| Crystal | System | Theory | Remark | EB(W 4f7/2) (EF = 0, calibrated to one experimental line) [eV] | W 4f7/2 binding energy shift relative to the substrate peak [eV] |
|---|---|---|---|---|---|
| clean W(110) | surface W atom (bonded to 10 W, and to O of the adsorbate; 0.1 Å above the adsorbate-free surface's top heavy atom; one of 2 alike) beside intact adsorbed MeCHO, surface coverage 0.88 nm⁻² | RPBE ΔSCF on r2SCAN+rVV10 geometries | its lab check passed, but had no case like this | 31.38 | -0.01 |